Simulation summary

scandium orthoaluminate in C2/m by MACE-MPA-0+D3(BJ) (machine-learned potential) → G_VRH 81.07 GPa, modulus of elasticity (Hill average) 208.9 GPa, highest Γ-point phonon frequency of the simulation cell 758.2 cm^-1, Poisson's ratio (Hill) 0.288, polycrystalline P-wave velocity 8.807 km s⁻¹, aggregate shear-wave velocity VS 4.803 km s⁻¹ [measured: ScAlO3 (Pnma): transverse speed of sound = 4.86 km/s (polycrystal, bulk density 4.15 g/cm3); ScAlO3 (perovskite, Pnma): shear modulus = 140 GPa (isotropic aggregate value), longitudinal speed of sound = 10.08 km/s (isotropic aggregate value)]
CdIn2Se3S in P1 by MACE-MPA-0+D3(BJ) (machine-learned potential) → G_VRH 14.71 GPa, modulus of elasticity (Hill average) 38.48 GPa, highest Γ-point phonon frequency of the simulation cell 288.2 cm^-1, enthalpy of mixing ΔH_mix from the I-4 end members CdIn2Se4 and CdIn2S4 4.168 meV per atom, Poisson's ratio (Hill) 0.308, polycrystalline P-wave velocity 3.199 km s⁻¹
MnPdNiAl in P4mm by PET-OMat-S (machine-learned potential) → G_VRH 46.41 GPa, modulus of elasticity (Hill average) 125.6 GPa, elastic stiffness constant C11 174.6 GPa, elastic stiffness constant C12 117.0 GPa, elastic stiffness constant C13 136.0 GPa, elastic stiffness constant C33 159.7 GPa
MgCdZn2O4 in I-42m by SevenNet-0 (machine-learned potential) → G_VRH 34.85 GPa, modulus of elasticity (Hill average) 95.07 GPa, highest Γ-point phonon frequency of the simulation cell 510.3 cm^-1, enthalpy of mixing ΔH_mix from the P-4m2 end members CdZnO2 and MgZnO2 1.034 meV per atom, Poisson's ratio (Hill) 0.364, polycrystalline P-wave velocity 5.643 km s⁻¹
AuCuSn2 in Pnnm by MACE-MPA-0 (machine-learned potential) → G_VRH 20.12 GPa, modulus of elasticity (Hill average) 55.33 GPa
CoNiCu in I4mm by EAM (force field) → G_VRH 70.79 GPa, modulus of elasticity (Hill average) 184.7 GPa, elastic stiffness constant C11 278.8 GPa, elastic stiffness constant C12 64.77 GPa, elastic stiffness constant C13 129.8 GPa, elastic stiffness constant C33 207.6 GPa
Sc3AlInN5 in Cm by PET-MAD-S 1.6 (machine-learned potential) → G_VRH 139.7 GPa, modulus of elasticity (Hill average) 340.9 GPa, highest Γ-point phonon frequency of the simulation cell 678.5 cm^-1
PtPdCo2Si3Ge in Pm by MACE-MPA-0 (machine-learned potential) → G_VRH 72.43 GPa, modulus of elasticity (Hill average) 190.1 GPa, highest Γ-point phonon frequency of the simulation cell 344.7 cm^-1, enthalpy of mixing ΔH_mix from the Pm end members PtPdCo2Si4 and PtPdCo2Ge4 7.744 meV per atom
LuZrPt3Au in Cm by SevenNet-l3i5 (machine-learned potential) → G_VRH 46.06 GPa, modulus of elasticity (Hill average) 125.3 GPa, highest Γ-point phonon frequency of the simulation cell 175.4 cm^-1
ordered Zn0.75Cd0.25Te in P-43m by LDA → G_VRH 22.46 GPa, modulus of elasticity (Hill average) 59.02 GPa, enthalpy of mixing ΔH_mix from the F-43m end members CdTe and ZnTe 9.931 meV per atom, Poisson's ratio (Hill) 0.314, polycrystalline P-wave velocity 3.716 km s⁻¹, aggregate shear-wave velocity VS 1.936 km s⁻¹
Ga2ScInO6 in R3 by MACE-MPA-0+D3(BJ) (machine-learned potential) → G_VRH 75.21 GPa, modulus of elasticity (Hill average) 198.6 GPa, highest Γ-point phonon frequency of the simulation cell 644.1 cm^-1, enthalpy of mixing ΔH_mix from the R-3 end members GaInO3 and GaScO3 5.603 meV per atom, Poisson's ratio (Hill) 0.320, polycrystalline P-wave velocity 6.926 km s⁻¹
RuIrNiCu in Pmm2 by PET-OMat-S (machine-learned potential) → G_VRH 110.2 GPa, modulus of elasticity (Hill average) 285.2 GPa, Poisson's ratio (Hill) 0.293, polycrystalline P-wave velocity 5.311 km s⁻¹, aggregate shear-wave velocity VS 2.872 km s⁻¹, Debye temperature from elastic constants 406.8 K
In4GaSb2P3 in Cm by PET-OMAD-S (machine-learned potential) → G_VRH 25.28 GPa, modulus of elasticity (Hill average) 65.65 GPa, highest Γ-point phonon frequency of the simulation cell 329.2 cm^-1, enthalpy of mixing ΔH_mix from the Imm2 end members In4GaP5 and In4GaSb5 38.46 meV per atom
TaSiC2 in R3m by MACE-MPA-0 (machine-learned potential) → G_VRH 54.62 GPa, modulus of elasticity (Hill average) 147.7 GPa, elastic stiffness constant C11 265.7 GPa, elastic stiffness constant C12 130.7 GPa, elastic stiffness constant C13 120.9 GPa, elastic stiffness constant C33 225.3 GPa
In5AlP6 in Pm by PET-OMat-S (machine-learned potential) → G_VRH 33.10 GPa, modulus of elasticity (Hill average) 84.31 GPa, highest Γ-point phonon frequency of the simulation cell 400.6 cm^-1, Poisson's ratio (Hill) 0.274, empirical Vickers hardness estimate 4.997 GPa, polycrystalline P-wave velocity 4.976 km s⁻¹
ordered InP0.5Sb0.5 in R3m by PET-OMAD-S (machine-learned potential) → G_VRH 20.75 GPa, modulus of elasticity (Hill average) 54.66 GPa, elastic stiffness constant C11 81.39 GPa, elastic stiffness constant C12 33.78 GPa, elastic stiffness constant C13 31.38 GPa, elastic stiffness constant C33 92.05 GPa
FeCo3 in P2/m by SevenNet-0 (machine-learned potential) → G_VRH 80.91 GPa, modulus of elasticity (Hill average) 190.5 GPa, Poisson's ratio (Hill) 0.177, polycrystalline P-wave velocity 4.752 km s⁻¹, aggregate shear-wave velocity VS 2.977 km s⁻¹, Debye temperature from elastic constants 444.6 K
ordered Si0.5Sn0.5 in Fm-3m by PET-OMAD-S (machine-learned potential) → G_VRH 28.56 GPa, modulus of elasticity (Hill average) 75.79 GPa, elastic stiffness constant C11 170.5 GPa, elastic stiffness constant C12 24.22 GPa, elastic stiffness constant C44 13.35 GPa, Poisson's ratio (Hill) 0.327
spinel MgAl2Se4 by SevenNet-l3i5 (machine-learned potential) → G_VRH 24.71 GPa, modulus of elasticity (Hill average) 65.77 GPa, elastic stiffness constant C11 80.22 GPa, elastic stiffness constant C12 57.18 GPa, elastic stiffness constant C44 40.92 GPa, highest Γ-point phonon frequency of the simulation cell 383.1 cm^-1
diamond-cubic Ge in Fd-3m by PET-OMAD-S (machine-learned potential) → G_VRH 39.54 GPa, modulus of elasticity (Hill average) 98.18 GPa, elastic stiffness constant C11 101.8 GPa, elastic stiffness constant C12 44.03 GPa, elastic stiffness constant C44 48.82 GPa, Poisson's ratio (Hill) 0.241 [measured: shear modulus = 54.8 GPa, Young's modulus = 131.6 GPa (isotropic aggregate from single-crystal data), C11 = 129 GPa (diamond), C12 = 48.3 GPa (single crystal, 298 K), C44 = 67.1 GPa (single crystal, 298 K), Poisson's ratio = 0.278 (diamond cubic, 125 to 375 K)]
Sn3GeS6Se2 in C2/m by PET-OMAD-S (machine-learned potential) → G_VRH 26.74 GPa, modulus of elasticity (Hill average) 65.79 GPa, highest Γ-point phonon frequency of the simulation cell 317.1 cm^-1, enthalpy of mixing ΔH_mix from the R-3m end members Sn2S3Se and Ge2S3Se 10.24 meV per atom, Poisson's ratio (Hill) 0.230, polycrystalline P-wave velocity 4.008 km s⁻¹
CsTlTiF6 in P3m1 by PET-MAD-S 1.6 (machine-learned potential) → G_VRH 12.52 GPa, modulus of elasticity (Hill average) 32.60 GPa, highest Γ-point phonon frequency of the simulation cell 574.1 cm^-1, Poisson's ratio (Hill) 0.301, polycrystalline P-wave velocity 2.868 km s⁻¹, aggregate shear-wave velocity VS 1.529 km s⁻¹
Hf2ZrWO8 in P-4m2 by PET-OMat-S (machine-learned potential) → G_VRH 96.40 GPa, modulus of elasticity (Hill average) 246.7 GPa, elastic stiffness constant C11 382.4 GPa, elastic stiffness constant C12 212.3 GPa, elastic stiffness constant C13 60.27 GPa, elastic stiffness constant C33 302.2 GPa
In4AlAs2Sb3 in Cm by PBEsol (remark: doubtful) → G_VRH 23.92 GPa, modulus of elasticity (Hill average) 61.76 GPa, Poisson's ratio (Hill) 0.291, empirical Vickers hardness estimate 3.611 GPa, polycrystalline P-wave velocity 3.882 km s⁻¹, aggregate shear-wave velocity VS 2.106 km s⁻¹